Computed values

Q: What does LAK on r2SCAN geometries give for an O atom (bonded to 2 Ga and 1 Zn; 3.66 Å from the defect) at an O vacancy holding one H (charge -1; as H on metal; the missing O was bonded to 1 Ga and 3 Zn; nearest metals Zn at 2.0 Å, Ga at 2.2 Å, Zn at 2.5 Å, Zn at 2.5 Å and Zn at 2.7 Å) in amorphous InGaZnO4 of low density (5.53 g/cm³) (remark: such values missed their lab check; a learned potential made the glass; it may ionize in a larger cell; metals trap two of the electrons, and in HSE06 such forms are almost never as stable as charge +1)?
A: The ¹⁷O QCC (C_Q) is 4.67 MHz.